Simulation summary

When free-standing monolayer phosphorene with an Co adatom is calculated with dielectric-dependent range-separated hybrid r2SCAN, the highest stable charge is 1 e and the lowest stable charge is -1 e. We ran hybrid DFT (HSE06) on W at an interstitial site in β-molybdenum disilicide (P6₂22) (remark: a lower state may be missing; a charge may not be stable; a further charge may be stable; this method missed its lab check) and found that its highest stable charge is 2 e and its lowest stable charge is 0.00 e. We ran hybrid DFT (HSE06) on Zn at an interstitial site in 4H-silicon carbide (P6₃mc) (remark: a further charge may be stable; a lower state may be missing; this method missed its lab check) and found that its highest stable charge is 2 e and its lowest stable charge is 0.00 e. We ran r2SCAN with HSE06 band edges on a substitutional Hf dopant in silicon (remark: a charge may not be stable) and found that its highest stable charge is 2 e. We ran DD-RSH-CAM on a substitutional Hf impurity at the In site in indium gallium zinc oxide (R3m) (remark: a further charge may be stable; this method missed its lab check) and found that its highest stable charge is 1 e and its lowest stable charge is 0.00 e. When a substitutional Ru impurity at the Pb site in tetragonal lead titanium oxide is calculated with DD-RSH-CAM (remark: a further charge may be stable), the highest stable charge is 4 e and the lowest stable charge is -2 e. When a substitutional Si impurity at the O site in HZO (P-1) (ordered alloy, Wyckoff position 2i with 1 Hf, 2 Zr and 1 O neighbors at an average distance of 2.20 Å) is calculated with hybrid DFT (HSE06), the highest stable charge is 6 e and the lowest stable charge is -2 e. When a substitutional Bi impurity at the Zn site in zinc(II) oxide is calculated with hybrid DFT (HSE06) (remark: a further charge may be stable), the highest stable charge is 1 e and the lowest stable charge is 0.00 e.